{"formula": "diamond cubic Si", "case": "Bi_Si-P_Si associate", "xc": "hybrid DFT (HSE06)", "E(2+/+) - E_VBM [eV]": 0.59, "E_CBM - E(2+/+) [eV]": 0.55, "E(+/0) - E_VBM [eV]": 0.63, "E_CBM - E(+/0) [eV]": 0.51}
{"formula": "rock-salt BaSe", "case": "interstitial Ba diffusion, ion charge: 2, path: the easiest", "xc": "HSE06 on a learned potential's paths", "E_mig [eV]": 0.88}
{"formula": "La2Hf2O7 pyrochlore", "case": "Mg_La defect", "xc": "hybrid DFT (HSE06)", "remark": "further charges may be stable", "E(+/-) - E_VBM [eV]": 0.70, "E_CBM - E(+/-) [eV]": 5.28}
{"formula": "LuBiO3", "sg": "Pnma", "case": "O_i defect, under the most favorable growth conditions for the defect", "xc": "r2SCAN with HSE06 band edges", "remark": "further charges may be stable", "defect formation energy ΔHD,q (q = 0, EF = EV) [eV]": 2.14, "defect formation energy ΔHD,q (q = -2, EF = EV) [eV]": 4.01}
{"formula": "chalcopyrite ZnGeP2", "sg": "I-42d", "case": "Zn on Ge's site", "xc": "r2SCAN with HSE06 band edges", "unpaired-spin count for q = 0": 0.00, "unpaired-spin count for q = -1": 1, "unpaired-spin count for q = -2": 0.00}
{"formula": "K2ThSeS2", "sg": "C2/m", "case": "F on S's site", "xc": "r2SCAN+rVV10 with HSE06 band edges", "remark": "further charges may be stable", "E(+/0) - E_VBM [eV]": 3.16, "E_CBM - E(+/0) [eV]": 0.51}
{"formula": "TaRuSi", "sg": "Ima2", "case": "neutral V_Ru defect, lattice site 4a (0 0 0.33), μ_Ru at the Ru-rich limit", "xc": "DFT (r2SCAN)", "defect formation enthalpy ΔHf [eV]": 1.83}
{"formula": "V0.524Mo0.476Si2", "sg": "P6222", "case": "chemically disordered alloy", "xc": "DFT (r2SCAN)", "volume [Å3/atom]": 12.9}